Simulation summary

PBEsol (partly with r²SCAN force constants) + T-matrix and Boltzmann transport predicts that substitutional manganese on the carbon site in β-SiC (net charge +1, 2 unpaired e⁻, Mn relaxes off-site to a V-Mn_i-like complex, 1E20 defects/cc, no scattering by free electrons or holes) (remark: the same calculation in r2SCAN missed its lab check on dopants that give free carriers; the defect's scattering is probably a little low; leaves out scattering by the defect's spin or reorientation; from a small supercell, whose images affect the defect strongly) has an average phonon-defect scattering rate at 2 THz due to force-constant changes only of 0.48 ns⁻¹, an average phonon-defect scattering rate at 3 THz due to force-constant changes only of 3.2 ns⁻¹, an average phonon-defect scattering rate at 4 THz due to force-constant changes only of 17 ns⁻¹, an average phonon-defect scattering rate at 6 THz due to force-constant changes only of 180 ns⁻¹, an average phonon-defect scattering rate at 8 THz due to force-constant changes only of 170 ns⁻¹ and an average phonon-defect scattering rate at 12 THz due to force-constant changes only of 150 ns⁻¹.

PBEsol (partly with r²SCAN force constants) + T-matrix and Boltzmann transport predicts that substitutional silicon on the aluminum site in alpha-Al$_{2}$O$_{3}$ (R-3c) (charge state +1, free-carrier scattering neglected, defect concentration 1 × 10²⁰ cm⁻³) (remark: the same calculation in r2SCAN missed its lab check on dopants that give free carriers; the defect's scattering is probably a little low) has an average phonon-defect scattering rate at 2 THz due to force-constant changes only of 0.018 ns⁻¹, an average phonon-defect scattering rate at 3 THz due to force-constant changes only of 0.13 ns⁻¹, an average phonon-defect scattering rate at 4 THz due to force-constant changes only of 0.58 ns⁻¹, an average phonon-defect scattering rate at 6 THz due to force-constant changes only of 9.0 ns⁻¹, an average phonon-defect scattering rate at 8 THz due to force-constant changes only of 31 ns⁻¹ and an average phonon-defect scattering rate at 12 THz due to force-constant changes only of 56 ns⁻¹.